First-principles data

CH$_3$ loss from Al(CH$_3$)$_3$* to give Al(CH$_3$)$_2$* and CH$_3$* on Ru(0001) with a pre-existing adlayer of 5.9 CH$_3$ per nm², surface cell area 1.02 nm² by RPBE//rev-vdW-DF2 (remark: the layer rearranges into a higher form than its reference, and a lower one may exist; the reactant is unbound in this method, so this means little) => forward activation barrier from the adsorbed reactant 0.35 eV
the reaction AlH(acac)* → AlH* + acac* on Al-terminated RuAl(100), acac: acetylacetonate by rev-vdW-DF2 (remark: this method missed its lab check; an earlier saddle may be higher; the saddle is mainly another motion than the bond's breaking) => forward activation barrier from the adsorbed reactant 1.62 eV